Q: What does RPBE//rev-vdW-DF2 give for the surface reaction COOH_ads → CO_ads + OH_ads on tetragonal WSi2(112), Si termination (remark: not checked against measurements)?
A: The reaction energy (each species adsorbed separately) is -0.92 eV.

Task: estimate the PBE0-D3(BJ)/SMD//B3LYP-D4 result for HF2⁻-induced splitting of Si(OH)3-OSiF3 (SiO2 model cluster) at its Si–O bond under aqueous conditions (3 extra explicit H2O, [etchant] = 1 M, associative pathway) (remark: this method missed its lab check; the change with temperature is unreliable).
Answer: log10 of the Eyring rate per bond in s⁻¹ (80 °C, 1 mol/L of etchant) 6.5

Task: estimate the RPBE//rev-vdW-DF2 result for the reaction Rh(CH2CHCH2)3(g) + 3 AlH(CH3)2(g) → RhAl(s) + 2 Al(CH3)3(g) + 3 CH3CHCH2(g) (remark: this method missed its lab check, putting depositions too far uphill).
Answer: electronic reaction energy -5.75 eV, reaction free energy with each gas at 1 bar (200 °C) -6.28 eV, reaction free energy with each gas at 1 bar (300 °C) -6.45 eV and reaction free energy with each gas at 1 bar (400 °C) -6.60 eV

Q: What does rev-vdW-DF2 give for atomic Si on the Al/Sc-terminated Al3Sc(111) surface (1.1 Si atoms/nm², most stable site)?
A: The largest displacement of a host atom is 0.47 Å and the strain energy of the host lattice is 0.71 eV.

Task: estimate the rev-vdW-DF2 on r2SCAN+rVV10 geometries result for one Ir atom on free-standing pristine monolayer 1H-MoTe2 (remark: not checked against measurements; a trap on the path costs more to leave).
Answer: barrier to pass through the sheet from where it lands 0.29 eV

Q: What does DD-PBE0 give for the O-site N dopant in amorphous InGaZnO (In/Ga/Zn = 3/1/1) (on a host O site, original nearest neighbours Ga (1.85 Å), Ga (1.95 Å) and In (2.16 Å)) (remark: a learned potential made the glass; not checked against measurements, and a related check on crystals missed; a single hole may be bound too weakly; one site in one model)?
A: The effective correlation energy U is 0.23 eV.

Task: estimate the LAK on r2SCAN geometries result for an O atom (bonded to 2 In and 1 Zn at 2.06 to 2.18 Å) in a-In–Ga–Zn–O with cation ratio In:Ga:Zn = 2:1:1 (melt-quench model no. 2, without defects) (remark: such values missed their lab check; a learned potential made the glass).
Answer: quadrupole coupling C_Q of ¹⁷O 2.00 MHz

Q: What does rev-vdW-DF2//r2SCAN+rVV10 give for HfCl4 adsorbed on a full inhibitor layer of pentanenitrile (bound by BuCN → C5H8N* + ½ H2; 2.5 per nm²), less one molecule per cell, on bare ruthenium(0001) (surface cell area 1.57 nm²) (remark: not checked against measurements)?
A: The molecular adsorption energy (negative if bound) is -3.05 eV.